{"formula": "bare Ir(111)", "case": "loss peak (mostly the antisymmetric C-H stretch of CH3 bonded to C) in the infrared difference spectrum (after less before, reacting groups only, field normal to the surface, 20 cm-1 line width) of the step Et* + H* → C2H6 (earlier: C2H6 dissociates at a bond to H), 1.0 nm² cell", "xc": "r²SCAN+rVV10", "remark": "not checked against measurements; the product may have lower forms", "decrease in IR intensity per cell (single-line equivalent, matched by peak height) [km/mol]": 17}
{"formula": "hydroxylated (101) face of α-cristobalite SiO2 with 4.9 OH nm⁻² present as single silanols", "case": "loss peak (mostly the antisymmetric deformation of CH3 bonded to C) in the infrared difference spectrum (after less before, reacting groups only, field normal to the surface, 20 cm-1 line width) of the step O-Ru(EtCp)* + N2H4 → O-Ru(NHNH2)* + EtCpH (earlier: Ru(EtCp)(dmpd) binds at O-H and loses dmpd as Hdmpd; dmpd = 2,4-dimethylpentadienyl), simulation cell of 1.6 nm²", "xc": "r²SCAN+rVV10", "remark": "not checked against measurements; the product may have lower forms", "decrease in IR intensity per cell (single-line equivalent, matched by peak height) [km/mol]": 5.6}